Computed values

| Compound | System | Functional | Remark | Stable defect charge at EF − EV = 0, with EV that of a-InGaZnO4 [e] | Equilibrium charge state at EF = EC in a-InGaZnO4 [e] |
|---|---|---|---|---|---|
| an O vacancy with added H near the interface of amorphous SiO2 on amorphous InGaZnO4 | 6.3 Å into the amorphous InGaZnO4 from interface 2 | HISS | one site in one model; shallow levels aren't counted; the passivant doesn't stay bonded at the defect | 3 | 1 |